r2SCAN meta-GGA gives an O atom (bonded to 1 In, 1 Ga and 1 Zn; 2.49 Å from the defect) at interstitial H (charge -1; as H on metal; nearest metals Zn at 1.6 Å, Zn at 1.8 Å, Ga at 2.5 Å, Zn at 3.1 Å and In at 3.2 Å) in a-InGaZnO (In:Ga:Zn = 1:3:6) (remark: not checked against measurements; a learned potential made the glass; usually not the lowest form at this charge; without the cell's charged background, about 0.2 eV higher per unit of positive charge; with the core hole its sign may differ) an initial-state chemical shift of the O 1s binding energy from its mean in the defect-free film of 0.13 eV and an initial-state O 1s core-level binding energy shift relative to the same atom in the defect-free structure of -0.12 eV. r2SCAN meta-GGA predicts that a V_O–F complex near the a-Al2O3/β-Ga2O3(-201) interface (depth in a-Al2O3 = 1.0 Å, relative to interface 2) (remark: one site in one model; not checked against measurements) has an energy required to remove the F atom to a free neutral atom at fixed defect charge +1 of 7.61 eV. r2SCAN on HSE06 geometries gives an arsenic atom occupying a germanium lattice site complexed with an interstitial hydrogen atom in rutile germanium oxide (charge +1, spin 1/2, about C1 symmetry, nucleus: As with 6 O at 1.80 to 2.21 Å, part of the defect and with the most spin) (remark: this charge is never the stable one) a ⁷⁵As nuclear quadrupole coupling constant of -45.9 MHz and a N↑ − N↓ in the atom's Voronoi cell of 0.307 electrons. r2SCAN on HSE06 geometries predicts that a substitutional bismuth impurity complexed with a substitutional selenium impurity in c-elemental silicon (charge 0, spin 1/2, about C3v symmetry, nucleus: Si with 4 Si at 2.36 Å, 4.45 Å from the atom with the most spin, mean of 3 alike) (remark: probably depends on the cell's size; the isotropic part lacks core polarization) has an A_iso(²⁹Si) of -13.3 MHz and an A_dip(²⁹Si) (A∥ = A_iso + 2A_dip) of 0.12 MHz. optB88-vdW//rev-vdW-DF2 gives the dissociation of adsorbed AlH3F into adsorbed AlH3 and F on the Al/Ru-terminated RuAl(110) surface (remark: this method puts whole depositions too far uphill) a ΔEr (each adsorbed species calculated separately) of 0.56 eV. r2SCAN+rVV10 predicts that the reaction Ge-Ge + NH3 → Ge-NH2 + H-Ge of one molecule with one Ge-Ge bond in amorphous GeSe (at one 2.5 Å bond picked for a low transition state, with the attacked Ge bonded to 4 Ge, and the leaving Ge to 3 Se and 1 Ge at angles of 92°, 93° and 148° to the bond) (remark: a learned potential made the glass; a higher saddle may lie on the way) has a ZPE(TS) − ZPE(free gas) − ZPE(empty glass) of -0.05 eV. DD-PBE0 on HSE06 geometries gives a lithium atom occupying a gallium lattice site complexed with a scandium atom occupying a gallium lattice site in wurtzite gallium(III) nitride (charge 0, spin 1, about Cs symmetry, nucleus: Ga with 4 N at 1.93 to 1.96 Å, 1.96 Å from the atom with the most spin, mean of 2 alike) (remark: the isotropic part lacks core polarization) a Fermi contact term for ⁶⁹Ga of -46.7 MHz and an axial hyperfine coupling constant b of ⁶⁹Ga (with A∥ = a + 2b) of 1.39 MHz. G0W0@ωB97X-D3(BJ)//ωB97X-D3(BJ) gives gaseous AlCl2(OSiH3) (name: dichloro(siloxo)aluminium) a binding energy of occupied level 1, counted from the highest, with levels of like energy grouped of 11.9 eV. RPBE predicts that Al diffusion along the Σ5 twist grain boundary on the (001) plane of fcc Cu (remark: the same calculation in r2SCAN missed its lab check; may depend on the cell's width) has a segregation energy from the energetically most favorable site in bulk copper (negative if exothermic) of -0.05 eV. r2SCAN meta-GGA predicts that an O atom (bonded to 3 Ga; 3.63 Å from the defect) at an O vacancy (charge +2; the missing O was bonded to 3 Ga; nearest metals Ga at 2.1 Å, Ga at 2.4 Å, Ga at 3.0 Å, Ga at 3.1 Å and Ga at 3.6 Å) in amorphous In-Ga oxide (In:Ga = 1:5) (remark: such values missed their lab check; a learned potential made the glass; includes a lasting rearrangement of the glass) has an electric quadrupole coupling constant C_Q of the O-17 nucleus of 5.77 MHz and an EFG tensor asymmetry of 0.39. r2SCAN+rVV10//rev-vdW-DF2 gives the reaction Al(CH3CH(CH2)CH3)3Cl* + Cu* → Al(CH3CH(CH2)CH3)2Cl* + Cu(CH3CH(CH2)CH3)* on Al/Cu-terminated η2-CuAl(001) (axes b < c < a) (remark: the same calculation in rev-vdW-DF2 missed its lab check; only an estimate, as no saddle converged) a barrier height from the separately adsorbed reactants of 0.57 eV. HSE06 on r2SCAN+rVV10 geometries predicts that w-ZnO:Ca with Ca at 8.33% of cation sites ((0001) film, biaxial strain ε = -1%, one Zn44Ca4O48 quasirandom cell, lowest-lying unconstrained +P to −P path found, 48 f.u.) (remark: not checked against measurements) has a ferroelectric switching energy barrier of 50.7 meV per formula unit. HSE06 hybrid DFT gives an interstitial fluorine atom in rhombohedral bismuth triselenide (chemical potentials referenced to the elemental phases) (remark: a lower state may be missing; not checked against measurements) a formation energy ΔEf with the Fermi level at the center of the bandgap of -1.65 eV, a q minimizing the formation energy E_f(q) at EF = Eg/2 above the VBM of -1 e, a formation energy (charge +1, Fermi level at VBM) of -1.99 eV and a formation energy (charge -1, Fermi level at VBM) of -1.23 eV. rev-vdW-DF2 gives atomic O adsorbed on Si-terminated tetragonal WSi2(112) precovered with 12.1 O per nm² (1.24 nm² cell) (remark: this method missed its lab check on clean surfaces; the surface itself rearranges; the layer rearranges into a higher form than its reference, and a lower one may exist; may include a further rebuilding of the surface) a ΔEf [H2O(g)/H2(g) reference] of -1.00 eV and an E_ads − E_ads(clean surface), positive if weaker of -0.05 eV. rev-vdW-DF2 gives the band of the antisymmetric deformation of CH3 bonded to C (4 modes per cell) at the reacting site after the step O-HfCl3* + iPrOH → O-HfCl2(OiPr)* + HCl (earlier: HfCl4 binds at O-H and loses Cl as HCl) on α-cristobalite SiO2(101) with 4.9 single silanols per nm² (1.6 nm² cell) (remark: such values missed their lab check in r2SCAN+rVV10; the product may have lower forms) a harmonic band position averaged over modes with intensities as weights of 1434 1/cm. PBEsol on HSE06 geometries gives a lithium atom occupying a magnesium lattice site complexed with a magnesium-site vacancy in rock salt magnesia (charge -1, spin 1, about C2v symmetry, nucleus: O with 6 Mg at 2.09 to 2.15 Å, 2.89 Å from the atom with the most spin, mean of 2 alike) an a_iso(¹⁷O) of -1.28 MHz, an anisotropic ¹⁷O hyperfine coupling constant b (A∥ = a + 2b) of -4.07 MHz, an eQV_zz/h at the ¹⁷O nucleus of -0.84 MHz and a N↑ − N↓ in the atom's Voronoi cell of 0.051 electrons. RPBE predicts that diffusion of the pair of substitutional Ta and a vacancy on Si sites along the (211) twin boundary in C11b MoSi2 (remark: not checked against measurements) has an activation energy for migration along [1-20] of 3.23 eV, an activation energy for migration along [21-5] of 3.62 eV and a migration barrier along the easiest direction, referenced to bulk of 2.08 eV. PBEsol on HSE06 geometries predicts that a nitrogen atom occupying a phosphorus lattice site complexed with a silicon atom occupying a gallium lattice site in cubic gallium(III) phosphide (charge 0, spin 1/2, about Cs symmetry, nucleus: Ga with 1 N at 2.14 Å and 3 P at 2.39 to 2.40 Å, 3.32 Å from the atom with the most spin, mean of 2 alike) (remark: probably depends on the cell's size; the isotropic part lacks core polarization) has a Fermi contact term for ⁶⁹Ga of 443 MHz and an axial hyperfine coupling constant b of ⁶⁹Ga (with A∥ = a + 2b) of 8.84 MHz. rev-vdW-DF2 gives the reaction CH4* → CH3* + H* on Sc/Si-terminated ScSi(010) (axes c < a < b) (remark: this method missed its lab check) an activation barrier relative to the adsorbed reactant of 1.20 eV and an apparent activation barrier, referenced to the gas-phase reactant of 0.94 eV. r2SCAN meta-GGA predicts that a magnesium atom occupying a hafnium lattice site complexed with a tantalum atom occupying a hafnium lattice site in monoclinic hafnium dioxide (most stable configuration of each charge state) (remark: the pair may not be bound; the supercell may bias an open shell's anisotropy; not checked against measurements) has a lowest eigenvalue of the elastic dipole tensor in charge state -3, with the Fermi level at the VBM (positive for lattice expansion) of -2.8 eV, a middle eigenvalue of the elastic dipole tensor, charge state -3, EF at the valence band maximum (positive for lattice expansion) of 2.2 eV and a most positive principal value of the elastic dipole tensor for charge state -3, Fermi level pinned at the VBM (positive for an expansive defect) of 13.2 eV. harmonic transition-state theory on rev-vdW-DF2 predicts that the elementary step SiH2I2* → SiHI2* + H* on TaSi2(10-12) (Si termination) with CH3 pre-adsorbed at 7.9 per nm² (lateral cell area: 1.53 nm²) (remark: this method missed its lab check on clean surfaces' barriers; the surface itself rearranges; an adsorbed state may be short-lived; it may split as it lands; the layer has a lower arrangement that the search missed; the saddle is mainly another motion than the bond's breaking) has a log10 of the forward rate constant in s⁻¹ at 200 °C of 6.0, a log10 of the forward rate constant in s⁻¹ at 300 °C of 7.1 and a log10 of the forward rate constant in s⁻¹ at 400 °C of 7.9. RPBE on rescaled r2SCAN geometries predicts that a freestanding 0.37 nm (010) film of dinickel silicide in Pnma, No. 62 (2-layer slab at 300 K, current in the [001] direction) (remark: not checked against measurements) has a ballistic conductance per width G/W at -0.2 eV relative to the Fermi level of 4.89 G₀/nm, a ballistic conductance per width G/W at -0.1 eV relative to the Fermi level of 4.86 G₀/nm, a ballistic conductance per width G/W at +0.1 eV relative to the Fermi level of 4.92 G₀/nm and a ballistic conductance per width G/W at +0.2 eV relative to the Fermi level of 4.31 G₀/nm. rev-vdW-DF2 predicts that an ordered monolayer of the carboxylic acid C12H24O2 (R-COOH → RCOO* + ½ H2, R = undecyl) on clean Ir(111) (coverage 4.49 molecules nm⁻², 2 per surface cell) (remark: this kind of calculation missed its lab check; such tilts were far too large) has a mean θ_tilt (tail axis to surface normal) of 39.5 °. ωB97M-V/SMD//B3LYP-D4 gives the earliest intermediate in the water-only aqueous cleavage of the Si-N linkage of the silicon nitride cluster model SiF3-NHSiH3 (6 further explicit waters, in pure water, associative path; at this point: adduct) a Si-N WBO (bond to leaving group) of 0.72, a partial charge on the central Si from IAO population analysis of 1.96 e, a leaving N atom charge (IAO) of -1.18 e and a Wiberg bond order of the new Si–O bond of 0.68.